Simulation summary

Mg2CdZn3O6 (Cm), -1.5% uniaxial strain along [001]
functional: PBEsol
mean electron effective mass: 0.20 m_e

Ba₂HfPbO₆ (P4/mmm)
functional: SCAN
mean electron effective mass: 0.20 m_e

K₂PbSnCl₆ (P4/mmm)
functional: LDA
mean electron effective mass: 0.22 m_e

TiSn₃S₃Se₅ (P3m1), (0001) in-plane biaxial strain of +1%, no out-of-plane cell relaxation
functional: vdW-DF-cx
remark: doubtful: the gap is so narrow that the bands may be inverted
mean electron effective mass: 0.74 m_e

ordered ScGa₀.₅Al₀.₅O₃ (P6̄m2), at p = 16 GPa
functional: PBE
mean electron effective mass: 0.63 m_e

GeBi₂Sb₂Te₇ (P3̄m1)
functional: rev-vdW-DF2
remark: doubtful: the gap is so narrow that the bands may be inverted
mean electron effective mass: 0.10 m_e

CdSc₂Te₄ (I4̄)
functional: LDA
mean electron effective mass: 0.81 m_e

LuScSi₂O₇ (C2), under biaxial strain of +3.6% in the (100) plane
functional: PBEsol
mean electron effective mass: 2.39 m_e

orthorhombic cesium lead bromide, +2% uniaxial deformation along [100]
functional: r2SCAN
mean electron effective mass: 0.72 m_e

Ge₃C₅ (P4̄3m)
functional: PBEsol
mean electron effective mass: 0.35 m_e

Mg3Hf2O7 (Cmc21), +4.5% biaxial strain in the (001) plane, other dimensions held
functional: LAK
mean electron effective mass: 0.41 m_e

moschelite (mercurous iodide)
functional: rev-vdW-DF2
mean electron effective mass: 0.18 m_e

Ba₂ScNbO₆ (P4/mmm)
functional: PBE
remark: doubtful
mean electron effective mass: 0.45 m_e

GaB₄P₅ (Cm)
functional: LAK
mean electron effective mass: 0.31 m_e

ScSr₂TaO₆ (Pmm2)
functional: PBE
remark: doubtful
mean electron effective mass: 0.56 m_e

In2AlP2Sb (Imm2)
functional: r2SCAN
mean electron effective mass: 0.10 m_e